First-principles data

Within r2SCAN, Ca₃Pd₄In₂ (C2/m, no. 12) is found to have a N_3d(EF) of Ca in states/(eV·Ca atom) of 0.30, a N_4d(EF) of Pd in states/(eV·Pd atom) of 0.19, a N_5s(EF) of In in states/(eV·In atom) of 0.067 and a N_5p(EF) of In in states/(eV·In atom) of 0.84.